First-principles data

formula; space group; functional; remark; formation energy [eV atom⁻¹]
hexagonal Zn₂C; P6₃/mmc; hybrid DFT (HSE06); doubtful: it includes the strain energy of another functional's geometry; 1.02
HfPdNi2Ge2; P4mm; WC; doubtful: it includes the strain energy of another functional's geometry; -0.48